{"formula": "SnCuAsS4", "sg": "#74", "xc": "r²SCAN", "remark": "has imaginary modes; without LO-TO splitting", "top zone-centre optical mode [cm^-1]": 349}